HSE06//r2SCAN+rVV10 predicts that the reaction Cl(surface) + HF(g) → F(surface) + HCl(g) on mixed Cl/F-terminated Ge(100)-(2×1), made from the one-Cl-per-dimer-atom surface by replacing 0.8 Cl per nm² with F (in-plane supercell area: 1.28 nm2) (remark: r2SCAN+rVV10 missed its lab check on metals) has a ΔEr averaged over coverage from 0 to this value of 0.33 eV.